Calculated properties

Calculations on SrAl2H2 (P-3m1, No. 164) with r²SCAN yield a density of 2.83 g/cm^3, a signed distance to the hull of all other phases (positive above) of 15 meV per atom and a N(EF) of 0.05 per eV per atom.

With HSE, we obtain for TlScTe2 (R-3m, No. 166) a theoretical min. direct gap of 1.08 eV.

With at 0 K, r2SCAN, we obtain for Na3HSe2 (R3c) a largest component of the clamped Pockels tensor of 9.92 pm/V, a maximum n³r (clamped) of 84.9 pm/V and a clamped n³r/ε in the optimal direction (ε parallel to the applied field) of 7.45 pm/V.

Calculations on Li2Cu3Be (P4/mmm) with r²SCAN yield a volume per atom of 11.6 Å³/atom.

With the Bethe-Salpeter equation (on r2SCAN's bands), we obtain for Sb(OH)2Br (Fmm2, No. 42) a BSE-calculated electron–hole binding energy of the lowest-lying spin-singlet exciton of 1.150 eV, a splitting between the lowest singlet and the lowest bright exciton of 0.000 meV, an energy difference ΔE between the first non-dark singlet state and the lowest singlet state of 0.000 meV, a first bright exciton's total oscillator strength of 10.72 per nm³, an oscillator strength of the first bright exciton along its strongest polarization direction of 32.2 per nm³ and an energy of the lowest singlet exciton relative to the lowest triplet of 302.9 meV.

With isotropic Eliashberg theory in r2SCAN, we obtain for RhBe3 (P-3m1) a Tc (isotropic Migdal–Eliashberg) of 2.2 K.

With r²SCAN, we obtain for K3TlF4 (Fmm2, No. 42) a CBM effective mass of 0.95 m₀.

With r²SCAN, we obtain for KLi5Se3 (Amm2, No. 38) an optical dielectric constant of 3.87.